Simulation summary

## AuCu(101) surface in I4_1/amd, 10.3 Å thick
HSEsol+SOC results
work function: 4.67 eV

## HfZr5In4(110) surface in P4/mmm, 6.6 Å thick
HISS results
work function: 3.97 eV

## HgAsP, (11-20)-oriented film, around 9 Å in thickness, indices relative to the ordered structure's axes, outermost P exchanged for Bi
PBEsol results
work function: 4.12 eV

## BaCa3Pd in P63/mmc, (10-10) surface, 14.1 Å film
PBEsol results
work function: 2.55 eV